Compound & Case & Functional & Remark & Effective Hubbard correlation energy U of the defect at charge +1 [eV] & Effective Hubbard correlation energy U of the defect at charge 0 [eV] & Effective Hubbard correlation energy U of the defect at charge -1 [eV] \\
\hline
C interstitial near the interface of SiO$_2$ on the (0001) and (000-1) faces of 4H-SiC, model 3 & 0.9 Å into the amorphous SiO2 from interface 1, the Si face, (0001), of 4H-SiC against SiO2, bonded to 1 C + 1 H at charge +2, bonded to 1 C + 1 H + 1 Si at charge -2 & hybrid DFT (HSE06) & one site in one model; the defect moves or rebonds away from this site; this method missed its lab check & 0.58 & 2.48 & 0.35 \\